Simulation summary

According to PET-OMat-S (machine-learned potential), tetragonal RbMgTlF₄ in I4mm has an atomic volume of 17.2 Å³/atom.
According to mBEEF, LaCuBN in P4/nmm (remark: doubtful: it includes the strain energy of another functional's geometry) has a formation energy per atom of -0.84 eV atom⁻¹.
At the DFT-r2SCAN level, In7Sn2 in P-31m (-0.8% biaxial strain in the (11-20) plane) shows an atomic volume of 26.3 Å³/atom.
At the rigid-ion Morse (force field) level, Ca2ZnO3 in Cmc21 (remark: without LO-TO splitting) shows an ω_max(Γ) of 605 cm-1.